Simulation summary

DFT (r2SCAN) gives a Zn atom (bonded to 4 O at 1.98 to 2.04 Å) (the lower in coupling of 2 such) in amorphous Ga-Zn oxide (Ga:Zn = 1:5) (defect-free, quenched sample 6) (remark: such values missed their lab check; a learned potential made the glass) a quadrupole coupling C_Q of ⁶⁷Zn of 21.9 MHz and a field-gradient asymmetry η of 0.75.
HSE06 on r²SCAN geometries predicts that a Zn atom (bonded to 4 O; 3.53 Å from the defect) at an O vacancy holding one H (charge -1; as H on metal; the missing O was bonded to 4 Zn; nearest metals Zn at 1.8 Å, Zn at 1.8 Å, Zn at 2.0 Å, Zn at 2.2 Å and Ga at 3.1 Å) in amorphous ternary oxide containing gallium and zinc in a mole ratio of 1 to 2 (remark: such values missed their lab check; a learned potential made the glass; it may ionize in a larger cell; metals trap two of the electrons, and in HSE06 such forms are almost never as stable as charge +1) has a quadrupole coupling C_Q of ⁶⁷Zn of -20.4 MHz.
LAK on r²SCAN geometries predicts that a Zn atom (bonded to 3 O and 1 H; to 4 O without the defect; 1.62 Å from the defect) at an O vacancy holding one H (charge +1; as H on metal; the missing O was bonded to 1 In, 1 Ga and 2 Zn; nearest metals Ga at 1.9 Å, Zn at 2.3 Å, In at 2.5 Å, Zn at 2.6 Å and Ga at 3.2 Å) in a-In–Ga–Zn–O with cation ratio In:Ga:Zn = 3:2:1 (remark: such values missed their lab check; a learned potential made the glass; includes a lasting rearrangement of the glass; the sign means little, as η is near 1) has a quadrupole coupling C_Q of ⁶⁷Zn of 18.9 MHz.
LAK on r²SCAN geometries gives a Zn atom (bonded to 4 O; to 5 O without the defect; 4.00 Å from the defect) at an O vacancy holding two H (charge 0; as two H on metals; the missing O was bonded to 1 Ga and 3 Zn; nearest metals Zn at 1.7 Å, Zn at 2.0 Å, Ga at 2.3 Å, Zn at 2.9 Å and Ga at 3.2 Å) in a-In–Ga–Zn–O with cation ratio In:Ga:Zn = 1:3:2 (remark: such values missed their lab check; a learned potential made the glass) a quadrupole coupling C_Q of ⁶⁷Zn of 25.8 MHz.
HSE06 on r²SCAN geometries gives a Zn atom (bonded to 4 O at 1.96 to 2.06 Å) in amorphous ternary oxide containing indium and zinc in a mole ratio of 1 to 2 (defect-free, quenched sample 3) (remark: such values missed their lab check; a learned potential made the glass; the sign means little, as η is near 1) a quadrupole coupling C_Q of ⁶⁷Zn of 11.9 MHz.
LAK on r²SCAN geometries predicts that a Zn atom (bonded to 5 O; 3.32 Å from the defect) at interstitial H (charge -1; as a hydroxyl; nearest metals In at 2.2 Å, In at 2.5 Å, Zn at 2.5 Å, In at 2.9 Å and Zn at 3.2 Å) in amorphous ternary oxide containing indium and zinc in a mole ratio of 2 to 1 (remark: such values missed their lab check; a learned potential made the glass; it may ionize in a larger cell; metals trap two of the electrons, and in HSE06 such forms are almost never as stable as charge +1) has a quadrupole coupling C_Q of ⁶⁷Zn of -17.1 MHz.
DFT (r2SCAN) predicts that a Zn atom (bonded to 4 O; 2.68 Å from the defect) at interstitial H (charge -1; as H on metal; nearest metals In at 1.8 Å, In at 1.9 Å, Zn at 2.7 Å, Zn at 3.4 Å and In at 3.4 Å) in a-In–Ga–Zn–O with cation ratio In:Ga:Zn = 5:1:3 (remark: such values missed their lab check; a learned potential made the glass; usually not the lowest form at this charge; includes a lasting rearrangement of the glass) has a quadrupole coupling C_Q of ⁶⁷Zn of 17.4 MHz and a field-gradient asymmetry η of 0.12.
DFT (r2SCAN) gives a Zn atom (bonded to 4 O; 3.58 Å from the defect) at an O vacancy with one H 2.8 Å away (charge -1; as H on metal; the missing O was bonded to 3 Ga; the metals nearest to the vacant site are Ga at 1.5 Å, Ga at 1.6 Å, Ga at 2.3 Å, Ga at 2.9 Å and Ga at 3.1 Å) in amorphous Ga-Zn oxide (Ga:Zn = 5:1) (remark: such values missed their lab check; a learned potential made the glass; metals trap two of the electrons) a quadrupole coupling C_Q of ⁶⁷Zn of 30.8 MHz and a field-gradient asymmetry η of 0.80.
HSE06 on r²SCAN geometries gives a Zn atom (bonded to 4 O at 1.92 to 2.02 Å) (the lower in coupling of 2 such) in amorphous ternary oxide containing indium and zinc in a mole ratio of 1 to 1 (defect-free, quenched sample 7) (remark: such values missed their lab check; a learned potential made the glass) a quadrupole coupling C_Q of ⁶⁷Zn of 17.2 MHz.
HSE06 on r²SCAN geometries gives a Zn atom (bonded to 4 O at 1.92 to 2.25 Å) in a-In–Ga–Zn–O with cation ratio In:Ga:Zn = 5:1:6 (defect-free, quenched sample 7) (remark: such values missed their lab check; a learned potential made the glass) a quadrupole coupling C_Q of ⁶⁷Zn of -33.5 MHz.
LAK on r²SCAN geometries predicts that a Zn atom (bonded to 4 O; 2.93 Å from the defect) at interstitial H (charge +1; as a hydroxyl; nearest metals Ga at 2.5 Å, Ga at 2.6 Å, Ga at 2.7 Å, Zn at 2.9 Å and Ga at 2.9 Å) in amorphous ternary oxide containing gallium and zinc in a mole ratio of 2 to 1 (remark: such values missed their lab check; a learned potential made the glass; includes a lasting rearrangement of the glass) has a quadrupole coupling C_Q of ⁶⁷Zn of -27.8 MHz.
HSE06 on r²SCAN geometries predicts that a Zn atom (bonded to 4 O; 3.66 Å from the defect) at an O vacancy (charge +2; the missing O was bonded to 2 In and 1 Ga; nearest metals In at 1.7 Å, Ga at 2.1 Å, In at 2.5 Å, Ga at 2.8 Å and Zn at 3.0 Å) in amorphous In-Ga-Zn oxide (In:Ga:Zn = 2:3:1) (remark: such values missed their lab check; a learned potential made the glass; includes a lasting rearrangement of the glass) has a quadrupole coupling C_Q of ⁶⁷Zn of 7.7 MHz.
HSE06 on r²SCAN geometries gives a Zn atom (bonded to 4 O; 3.88 Å from the defect) at an O vacancy (charge 0; the missing O was bonded to 2 Ga and 2 Zn; nearest metals Ga at 1.5 Å, Zn at 1.6 Å, Zn at 2.3 Å, Ga at 2.7 Å and Ga at 3.5 Å) in a-In–Ga–Zn–O with cation ratio In:Ga:Zn = 1:3:6 (remark: such values missed their lab check; a learned potential made the glass) a quadrupole coupling C_Q of ⁶⁷Zn of -26.7 MHz.
HSE06 on r²SCAN geometries gives a Zn atom (bonded to 4 O; 3.86 Å from the defect) at an O vacancy holding two H (charge 0; as two H on metals; the missing O was bonded to 3 In and 1 Zn; nearest metals In at 2.0 Å, In at 2.1 Å, Zn at 2.5 Å, In at 2.6 Å and Zn at 3.2 Å) in amorphous In-Ga-Zn oxide (In:Ga:Zn = 2:1:3) (remark: such values missed their lab check; a learned potential made the glass) a quadrupole coupling C_Q of ⁶⁷Zn of 23.8 MHz.
HSE06 on r²SCAN geometries predicts that a Zn atom (bonded to 4 O; 3.41 Å from the defect) at an O vacancy (charge +2; the missing O was bonded to 2 In and 1 Ga; nearest metals Ga at 2.1 Å, In at 2.2 Å, In at 2.3 Å, In at 3.1 Å and Zn at 3.4 Å) in amorphous In-Ga-Zn oxide (In:Ga:Zn = 3:1:1) (remark: such values missed their lab check; a learned potential made the glass) has a quadrupole coupling C_Q of ⁶⁷Zn of 35.4 MHz.
DFT (r2SCAN) gives a Zn atom (bonded to 4 O at 1.92 to 2.07 Å) (the lower in coupling of 2 such) in amorphous ternary oxide containing indium and zinc in a mole ratio of 1 to 5 (defect-free, quenched sample 6) (remark: such values missed their lab check; a learned potential made the glass) a quadrupole coupling C_Q of ⁶⁷Zn of 16.4 MHz and a field-gradient asymmetry η of 0.46.
HSE06 on r²SCAN geometries predicts that a Zn atom (bonded to 4 O; 3.18 Å from the defect) at an O vacancy with one H 2.6 Å away (charge -1; as H on metal; the missing O was bonded to 2 In and 2 Zn; the metals nearest to the vacant site are Zn at 1.6 Å, In at 1.9 Å, In at 2.1 Å, Zn at 2.5 Å and Zn at 3.5 Å) in a-In–Ga–Zn–O with cation ratio In:Ga:Zn = 2:1:1 (remark: such values missed their lab check; a learned potential made the glass; metals trap two of the electrons, and in HSE06 such forms are almost never as stable as charge +1; the sign means little, as η is near 1) has a quadrupole coupling C_Q of ⁶⁷Zn of -21.0 MHz.
HSE06 on r²SCAN geometries gives a Zn atom (bonded to 4 O; 2.57 Å from the defect) at an O vacancy holding two H (charge +2; as one H on metal and a hydroxyl; the missing O was bonded to 4 Zn; nearest metals Zn at 1.9 Å, Zn at 1.9 Å, Zn at 2.1 Å, Zn at 3.2 Å and Zn at 3.4 Å) in amorphous ternary oxide containing indium and zinc in a mole ratio of 1 to 3 (remark: such values missed their lab check; a learned potential made the glass) a quadrupole coupling C_Q of ⁶⁷Zn of 26.1 MHz.
HSE06 on r²SCAN geometries predicts that a Zn atom (neighbours O at 1.89, 1.91, 1.98 and 2.38 Å; nearest metal Ga at 2.79 Å; 2.49 Å from the defect) at an O vacancy (charge +2; the missing O was bonded to 4 Zn; nearest metals Zn at 2.2 Å, Zn at 2.5 Å, Zn at 2.6 Å, Ga at 3.3 Å and Ga at 3.6 Å) in a-In–Ga–Zn–O with cation ratio In:Ga:Zn = 1:1:2 (remark: such values missed their lab check; a learned potential made the glass) has a quadrupole coupling C_Q of ⁶⁷Zn of 42.0 MHz and a field-gradient asymmetry η of 0.42.
HSE06 on r²SCAN geometries predicts that a Zn atom (neighbours O at 1.96, 1.96 and 2.15 Å; H at 1.73 Å; nearest metal Zn at 2.63 Å; 1.73 Å from the defect) at an O vacancy with one H 4.3 Å away (charge +1; as H on metal; the missing O was bonded to 2 In and 1 Ga; the metals nearest to the vacant site are Ga at 1.9 Å, In at 2.4 Å, In at 2.9 Å, Zn at 3.3 Å and Zn at 4.0 Å) in amorphous InGaZnO4 of low density (4.75 g/cm³) (remark: such values missed their lab check; a learned potential made the glass) has a quadrupole coupling C_Q of ⁶⁷Zn of 21.0 MHz and a field-gradient asymmetry η of 0.75.
HSE06 on r²SCAN geometries predicts that a Zn atom (bonded to 4 O; 2.71 Å from the defect) at an O vacancy (charge 0; the missing O was bonded to 2 In and 1 Zn; nearest metals Zn at 1.7 Å, In at 2.1 Å, In at 2.5 Å, Zn at 2.7 Å and In at 3.0 Å) in amorphous ternary oxide containing indium and zinc in a mole ratio of 5 to 1 (remark: such values missed their lab check; a learned potential made the glass; it may ionize in a larger cell; the sign means little, as η is near 1) has a quadrupole coupling C_Q of ⁶⁷Zn of -20.5 MHz.
LAK on r²SCAN geometries predicts that a Zn atom (bonded to 4 O; 3.85 Å from the defect) at an O vacancy holding two H (charge +2; as one H on metal and a hydroxyl; the missing O was bonded to 2 Ga and 1 Zn; nearest metals Ga at 1.9 Å, Ga at 1.9 Å, Ga at 3.5 Å, Zn at 3.8 Å and Ga at 3.8 Å) in amorphous ternary oxide containing gallium and zinc in a mole ratio of 1 to 1 (remark: such values missed their lab check; a learned potential made the glass; includes a lasting rearrangement of the glass) has a quadrupole coupling C_Q of ⁶⁷Zn of 25.8 MHz.
HSE06 on r²SCAN geometries gives a Zn atom (bonded to 5 O; 3.14 Å from the defect) at an O vacancy (charge 0; the missing O was bonded to 1 In, 2 Ga and 1 Zn; nearest metals Ga at 1.5 Å, Zn at 1.8 Å, In at 2.3 Å, Ga at 2.8 Å and Zn at 3.1 Å) in a-In–Ga–Zn–O with cation ratio In:Ga:Zn = 1:4:1 (remark: such values missed their lab check; a learned potential made the glass) a quadrupole coupling C_Q of ⁶⁷Zn of -20.0 MHz.
DFT (r2SCAN) gives a Zn atom (bonded to 5 O; to 4 O without the defect; 2.55 Å from the defect) at interstitial H (charge -1; as a hydroxyl; nearest metals Zn at 2.3 Å, Zn at 2.5 Å, Zn at 2.5 Å, Zn at 2.6 Å and Zn at 2.9 Å) in a-In–Ga–Zn–O with cation ratio In:Ga:Zn = 1:1:4 (remark: such values missed their lab check; a learned potential made the glass; metals trap two of the electrons, and in HSE06 such forms are almost never as stable as charge +1; includes a lasting rearrangement of the glass) a quadrupole coupling C_Q of ⁶⁷Zn of 18.3 MHz and a field-gradient asymmetry η of 0.14.